TlAgTe (Cmcm, orthorhombic) was studied in WC, where its calculated E_gap equals 0.22 eV.

AlW (P4/nmm, tetragonal) (constrained to the WSi lattice) was studied in DFT-LDA, where its electronic density of states near the Fermi level (within about 0.2 eV) equals 0.488 states/eV per atom and its average vF equals 4.545 10⁵ m/s.

Bi2YNaO6 (R3, rhombohedral) was studied in HSE06 hybrid DFT, where its calculated smallest direct gap equals 2.032 eV and its direction-averaged hole mass mh (harmonic mean) equals 1.142 m₀.

In2GaZnAu4La2 (C222, orthorhombic) was studied in HSE06 hybrid DFT, where its mean atomic volume equals 22.7 Å^3/atom.

AlYGe (P-6m2, hexagonal) was studied in DFT (PBEsol) (remark: doubtful), where its Drude ħω_p (ab-plane component) equals 2.389 eV and its ρλ product along [001] equals 49.76 10⁻¹⁶ Ω m².

Within r2SCAN meta-GGA, InAgMgSi (Cm, monoclinic) is found to have a ΔHf of 0.08 eV/atom.

Heusler SnPd2Y was studied in HSEsol, where its calculated E_gap equals 0.00 eV. In experiments on it, the band gap is 0 eV (D0_3 (BiF3 type), a metal, no gap).

Within optPBE-vdW, ZrHfN2 (P63/mmc, hexagonal) (remark: without LO-TO splitting) is found to have a highest-frequency Γ mode without LO–TO splitting of 570 cm⁻¹.

Within DFT (PBEsol), InBa2PO6 (Fm-3m, cubic) (+1.5% equibiaxial strain in (001)) is found to have an energy difference ΔE with respect to the unstrained lattice of 4.595 meV per atom and an average of the two in-plane principal stresses (tension taken as positive) of 3.897 GPa.

PtIrNiNb (Pmmm, orthorhombic) was studied in HSE06 hybrid DFT, where its lowest optical phonon frequency at Γ (imaginary shown as negative) equals 76.54 cm⁻¹.

1T-titanium diselenide was studied in rVV10, where its electronic density of states near the Fermi level (within about 0.4 eV) equals 0.418 states/eV per atom.

Al2Na2PoTe3 (Fmm2, orthorhombic) was studied in DFT (PBEsol), where its mean atomic volume equals 28.5 Å^3/atom.

Within DFT (PBEsol), ZnRh2Cd (Fm-3m, cubic) is found to have a mean atomic volume of 14.6 Å^3/atom.

Within r2SCAN meta-GGA, CdMgBe2Se4 (I-4, tetragonal) (remark: without LO-TO splitting) is found to have a highest-frequency Γ mode without LO–TO splitting of 494 cm⁻¹.

aluminum antimonide (-3% uniaxial strain parallel to [111]) was studied in r2SCAN meta-GGA, where its lowest optical phonon frequency at Γ (imaginary shown as negative) equals 318.9 cm⁻¹, its average κL at 300 K equals 57.01 W m⁻¹ K⁻¹, its lattice thermal conductivity perpendicular to the c axis at 300 K equals 57.79 W m⁻¹ K⁻¹, its c-axis κ_lat at 300 K equals 55.45 W m⁻¹ K⁻¹ and its isotopically pure lattice thermal conductivity κ_pure at 300 K, averaged over x, y and z equals 59.38 W m⁻¹ K⁻¹. Experimentally, unstrained AlSb (F-43m) has a thermal conductivity of 0.6 W/(cm K) (298 K, lattice part). Experimentally, unstrained AlSb (sphalerite, F-43m) has a thermal conductivity of 60 W/(m K) (300 K). Experimentally, unstrained AlSb (zincblende, F-43m) has a thermal conductivity of 0.56 W/(cm K), or 56 W/(m K) (300 K).

α-mercury sulfide (-3% equibiaxial strain in (10-10)) was studied in r2SCAN+D3(BJ), where its energy difference ΔE with respect to the unstrained lattice equals 6.993 meV per atom and its average of the two in-plane principal stresses (tension taken as positive) equals -1.597 GPa.

Bi2BeKCs3 (R3m, rhombohedral) was studied in DFT (PBEsol), where its mean atomic volume equals 48.1 Å^3/atom.

Within HSE06 hybrid DFT, Zr4SiGe (I422, tetragonal) is found to have an electronic density of states near the Fermi level (within about 0.4 eV) of 0.348 states/eV per atom, a highest zone-center phonon frequency of the computed cell of 324.3 cm⁻¹ and a ΔH_mix relative to Zr2Si (I4/mcm) and Zr2Ge (I4/mcm) of 2.706 meV per atom.

Within DFT (PBEsol), Au5Ta (P4/mmm, tetragonal) (remark: without LO-TO splitting) is found to have a highest-frequency Γ mode without LO–TO splitting of 171 cm⁻¹.

Al4NbZr (F-43m, cubic) was studied in HSE06 hybrid DFT, where its electronic density of states near the Fermi level (within about 0.2 eV) equals 0.348 states/eV per atom, its Voigt–Reuss–Hill shear modulus equals 99.15 GPa, its polycrystalline Young's modulus (Hill) equals 239.2 GPa, its elastic constant C11 equals 279.0 GPa, its elastic constant C12 equals 63.98 GPa and its elastic constant C44 equals 93.93 GPa.

La2O3 (R-3c) was studied in DFT (PBEsol), where its elastic constant C33 equals 102.8 GPa, its elastic constant C44 equals 39.05 GPa, its Poisson's ratio νH in the Hill approximation equals 0.327, its isotropic aggregate VP equals 5.058 km s⁻¹, its transverse wave speed cT in a polycrystalline solid equals 2.564 km s⁻¹ and its θD^el equals 332.1 K. In experiments on La2O3 (P-3m1), the Debye temperature is 433 K.

Within r2SCAN meta-GGA, BiCdSr2Sb (Cmc21, orthorhombic) (remark: without LO-TO splitting) is found to have a highest-frequency Γ mode without LO–TO splitting of 152 cm⁻¹.

Within r2SCAN+rVV10, SnGe2Br6 (C2/m) is found to have an average distance from the Sn site to its 6 nearest neighbors of 2.975 angstrom.

corundum-type gallium oxide was studied in GW (G0W0@PBE), where its calculated smallest direct gap equals 4.750 eV. Experimentally, Ga2O3 (R-3c) has a smallest direct gap of 5.3 eV (α (corundum)).

Al3Zn (I4/mmm, tetragonal) was studied in DFT-LDA (remark: without LO-TO splitting), where its highest-frequency Γ mode without LO–TO splitting equals 307 cm⁻¹.

Lu3LaTe4F4 (Imm2, orthorhombic) was studied in vdW-DF-cx, where its mean atomic volume equals 21.0 Å^3/atom.

Within PET-OMAD-S (machine-learned potential), Zn5HgS3Te3 (P3m1, trigonal) is found to have an elastic constant C44 of 18.90 GPa, a Poisson's ratio νH in the Hill approximation of 0.321, an isotropic aggregate VP of 3.844 km s⁻¹, a transverse wave speed cT in a polycrystalline solid of 1.975 km s⁻¹ and a θD^el of 227.1 K.

PdNi2Ge (P4/mmm, tetragonal) was studied in r2SCAN+rVV10, where its calculated E_gap equals 0.00 eV.

Cu2CdGeSeTe3 (Cm) (+0.75% biaxial strain in the (001) plane) was studied in r2SCAN meta-GGA, where its longest Te–X distance (X = first-shell neighbor) equals 2.860 angstrom and its ε⊥ (normal to the (001) plane) equals -0.944 %.

CsK2OBr (P4/mmm, tetragonal) was studied in GAM (remark: doubtful: the gap is so narrow that the bands may be inverted), where its average electron effective mass equals 0.31 m₀.

Within CHGNet 0.3.0+D3(BJ) (machine-learned potential), NaLiSrSiO4 (I-4) (-3% biaxial strain in the (001) plane) is found to have an energy difference ΔE with respect to the unstrained lattice of 8.034 meV per atom and an average of the two in-plane principal stresses (tension taken as positive) of -3.506 GPa.

PbTlTeBr (R3m, rhombohedral) was studied in WC, where its calculated E_gap equals 0.96 eV.